| crystal | space group | theory | net magnetic moment [μB per atom] |
|---|---|---|---|
| SrSnS$_2$ | R$\bar{3}$m, No. 166 | r²SCAN | 0.00 |
| LiTlO$_2$ | I4$_1$/amd, No. 141 | vdW-DF-cx | 0.00 |
| Zn$_2$(TeO$_3$)Cl$_2$ | Pccn, No. 56 | r²SCAN+rVV10 | 0.00 |
| MgAl$_2$S$_4$ | I$\bar{4}$, No. 82 | r²SCAN+rVV10 | 0.00 |
| CuGaGeTe$_4$ | I$\bar{4}$, No. 82 | r²SCAN+rVV10 | 0.00 |
| LiAlCl$_4$ | Pc, No. 7 | r²SCAN+rVV10 | 0.00 |
| NaSnS | P$\bar{3}$m1, No. 164 | r²SCAN+rVV10 | 0.00 |
| Y$_2$C$_2$HCl | Cm, No. 8 | r²SCAN | 0.00 |
| Cs$_2$KZnH$_5$ | I4/mcm, No. 140 | r²SCAN+rVV10 | 0.00 |
| Pd$_2$AsI$_2$ | R3m, No. 160 | PBE | 0.00 |
| LiMoN$_2$H$_3$ | P$\bar{6}$m2, No. 187 | vdW-DF3-opt2 | 0.00 |
| LaTiNbO$_6$ | Pc, No. 7 | r²SCAN | 0.00 |